Computed values

We ran PBEsol on SrSeV2O8 (C2/m) and found that its E_onset (α = 10 μm⁻¹) is 2.336 eV, its reflectivity at 589 nm is 23.16 %, its refractive index n (λ = 589 nm) is 2.855 and its refractive index n (λ = 193 nm) is 2.157.
When B8C4SeS3 (C2) is calculated with HSE06, the E_onset (α = 10 μm⁻¹) is 5.054 eV, the reflectivity at 589 nm is 20.93 %, the refractive index n (λ = 589 nm) is 2.686, the extinction coefficient k at 589 nm is 0.001, the refractive index n (λ = 193 nm) is 3.830 and the extinction coefficient k at 193 nm is 0.611.
We ran HSE03 on RhPS (P2_13) and found that its E_onset (α = 10 μm⁻¹) is 2.443 eV, its reflectivity at 589 nm is 41.80 %, its refractive index n (λ = 589 nm) is 4.658, its extinction coefficient k at 589 nm is 0.002, its refractive index n (λ = 193 nm) is 2.130 and its extinction coefficient k at 193 nm is 2.217.
We ran r2SCAN on rock-salt KBr and found that its E_onset (α = 10 μm⁻¹) is 5.975 eV, its reflectivity at 589 nm is 5.991 %, its refractive index n (λ = 589 nm) is 1.648, its extinction coefficient k at 589 nm is 0.000, its refractive index n (λ = 193 nm) is 2.110 and its extinction coefficient k at 193 nm is 0.210. In the lab, it shows a refractive index of 1.54 (infrared window material).
We ran HSE06 on Na2LaReN4 (sodium lanthanum rhenium nitride) (C2) and found that its E_onset (α = 10 μm⁻¹) is 3.199 eV, its reflectivity at 589 nm is 19.34 %, its refractive index n (λ = 589 nm) is 2.570, its extinction coefficient k at 589 nm is 0.000, its refractive index n (λ = 193 nm) is 2.128 and its extinction coefficient k at 193 nm is 1.118.
When SnSiC4N8 (P-43m) is calculated with B3PW91, the E_onset (α = 10 μm⁻¹) is 6.540 eV, the reflectivity at 589 nm is 4.399 %, the refractive index n (λ = 589 nm) is 1.531, the extinction coefficient k at 589 nm is 0.000, the refractive index n (λ = 193 nm) is 2.297 and the extinction coefficient k at 193 nm is 0.029.
When AuAgS4 (P2/c) is calculated with r2SCAN, the E_onset (α = 10 μm⁻¹) is 1.133 eV, the reflectivity at 589 nm is 38.36 %, the refractive index n (λ = 589 nm) is 2.501, the extinction coefficient k at 589 nm is 1.993, the refractive index n (λ = 193 nm) is 2.015 and the extinction coefficient k at 193 nm is 1.494.
When ScBiO3 (scandium bismuth oxide) (P-1) is calculated with PBEsol, the E_onset (α = 10 μm⁻¹) is 2.872 eV, the reflectivity at 589 nm is 21.21 %, the refractive index n (λ = 589 nm) is 2.708, the extinction coefficient k at 589 nm is 0.000, the refractive index n (λ = 193 nm) is 2.098 and the extinction coefficient k at 193 nm is 1.890.
We ran r2SCAN on Rb4RhO4 (rubidium rhodium oxide) (C2/m) and found that its E_onset (α = 10 μm⁻¹) is 1.977 eV, its reflectivity at 589 nm is 25.80 %, its refractive index n (λ = 589 nm) is 2.747, its extinction coefficient k at 589 nm is 0.877, its refractive index n (λ = 193 nm) is 2.202 and its extinction coefficient k at 193 nm is 1.057.
When ZnSnO3 (zinc tin oxide) (R-3c) is calculated with r2SCAN, the E_onset (α = 10 μm⁻¹) is 3.708 eV, the reflectivity at 589 nm is 13.28 %, the refractive index n (λ = 589 nm) is 2.147, the extinction coefficient k at 589 nm is 0.006, the refractive index n (λ = 193 nm) is 2.279 and the extinction coefficient k at 193 nm is 0.523.
We ran PBEsol on Ag4SiGeS6 (Cm) and found that its E_onset (α = 10 μm⁻¹) is 1.730 eV, its reflectivity at 589 nm is 26.11 %, its refractive index n (λ = 589 nm) is 2.952, its extinction coefficient k at 589 nm is 0.602, its refractive index n (λ = 193 nm) is 2.124 and its extinction coefficient k at 193 nm is 1.651.
When Cd2HfTiO6 (cadmium hafnium titanium oxide) (R3) is calculated with r2SCAN, the E_onset (α = 10 μm⁻¹) is 3.959 eV, the reflectivity at 589 nm is 14.91 %, the refractive index n (λ = 589 nm) is 2.258, the extinction coefficient k at 589 nm is 0.000, the refractive index n (λ = 193 nm) is 2.430 and the extinction coefficient k at 193 nm is 0.994.
We ran PBEsol on Ca2LaRuO6 (calcium lanthanum ruthenium oxide) (R-3) and found that its E_onset (α = 10 μm⁻¹) is 1.862 eV, its reflectivity at 589 nm is 29.74 %, its refractive index n (λ = 589 nm) is 3.134, its extinction coefficient k at 589 nm is 0.867, its refractive index n (λ = 193 nm) is 2.318 and its extinction coefficient k at 193 nm is 1.345.
When AuTlThSeS2 (Cmcm) is calculated with PBEsol, the E_onset (α = 10 μm⁻¹) is 2.126 eV, the reflectivity at 589 nm is 37.36 %, the refractive index n (λ = 589 nm) is 4.099, the extinction coefficient k at 589 nm is 0.417, the refractive index n (λ = 193 nm) is 1.856 and the extinction coefficient k at 193 nm is 1.799.
When GaAgP2Se6 (C2) is calculated with HSE06+D3, the E_onset (α = 10 μm⁻¹) is 3.025 eV, the reflectivity at 589 nm is 25.74 %, the refractive index n (λ = 589 nm) is 3.058, the extinction coefficient k at 589 nm is 0.067, the refractive index n (λ = 193 nm) is 2.327 and the extinction coefficient k at 193 nm is 1.813.
When Ag4LiNaK2I8 (P222) is calculated with PBE0, the E_onset (α = 10 μm⁻¹) is 4.602 eV, the reflectivity at 589 nm is 10.31 %, the refractive index n (λ = 589 nm) is 1.946, the extinction coefficient k at 589 nm is 0.000, the refractive index n (λ = 193 nm) is 2.268 and the extinction coefficient k at 193 nm is 0.651.
We ran DD-r2SCANH on CaTeMoO6 (P-421m) and found that its E_onset (α = 10 μm⁻¹) is 5.119 eV, its reflectivity at 589 nm is 12.09 %, its refractive index n (λ = 589 nm) is 2.066, its extinction coefficient k at 589 nm is 0.000, its refractive index n (λ = 193 nm) is 2.442 and its extinction coefficient k at 193 nm is 0.738.
We ran PBEsol on Mg2GaAlIn2O8 (Cm) and found that its E_onset (α = 10 μm⁻¹) is 3.673 eV, its reflectivity at 589 nm is 12.78 %, its refractive index n (λ = 589 nm) is 2.113, its extinction coefficient k at 589 nm is 0.014, its refractive index n (λ = 193 nm) is 2.154 and its extinction coefficient k at 193 nm is 0.542.
When MgO (magnesium oxide) (Fm-3m) is calculated with PBEsol, the E_onset (α = 10 μm⁻¹) is 5.399 eV, the reflectivity at 589 nm is 8.309 %, the refractive index n (λ = 589 nm) is 1.810, the extinction coefficient k at 589 nm is 0.000, the refractive index n (λ = 193 nm) is 2.065 and the extinction coefficient k at 193 nm is 0.267. In the lab, it shows a refractive index of 1.7 (approximate).
When Mg4N2HF (Imma) is calculated with LC-ωPBE, the E_onset (α = 10 μm⁻¹) is 8.965 eV, the reflectivity at 589 nm is 6.169 %, the refractive index n (λ = 589 nm) is 1.661, the extinction coefficient k at 589 nm is 0.000, the refractive index n (λ = 193 nm) is 1.807 and the extinction coefficient k at 193 nm is 0.000.
We ran r2SCAN on BaO2 (barium oxide) (Pnma) and found that its E_onset (α = 10 μm⁻¹) is 4.369 eV, its reflectivity at 589 nm is 8.407 %, its refractive index n (λ = 589 nm) is 1.817, its extinction coefficient k at 589 nm is 0.000, its refractive index n (λ = 193 nm) is 2.104 and its extinction coefficient k at 193 nm is 0.166. In experiments on BaO2 (I4/mmm), the refractive index is 1.775 (at 589 nm, middle principal value).
We ran evGW0@PBEsol on BiSb3O2S4 (Cm) and found that its E_onset (α = 10 μm⁻¹) is 2.311 eV, its reflectivity at 589 nm is 34.02 %, its refractive index n (λ = 589 nm) is 3.780, its extinction coefficient k at 589 nm is 0.261, its refractive index n (λ = 193 nm) is 1.480 and its extinction coefficient k at 193 nm is 2.174.
We ran HSE06 on Sr2Te5Se (Cmm2) and found that its E_onset (α = 10 μm⁻¹) is 2.145 eV, its reflectivity at 589 nm is 35.48 %, its refractive index n (λ = 589 nm) is 3.894, its extinction coefficient k at 589 nm is 0.433, its refractive index n (λ = 193 nm) is 1.680 and its extinction coefficient k at 193 nm is 1.900.
When CdZnMgS2Se (Cc) is calculated with mTASK, the E_onset (α = 10 μm⁻¹) is 4.946 eV, the reflectivity at 589 nm is 12.11 %, the refractive index n (λ = 589 nm) is 2.067, the extinction coefficient k at 589 nm is 0.000, the refractive index n (λ = 193 nm) is 2.485 and the extinction coefficient k at 193 nm is 0.966.